Simulation summary

* Rh (Fm-3m), interstitial Br, most stable site, Br next to 6 Rh: DFT-r2SCAN shortest Br-Rh interatomic distance 2.25 Å, distance from Br to the nearest ideal Rh lattice site 1.90 Å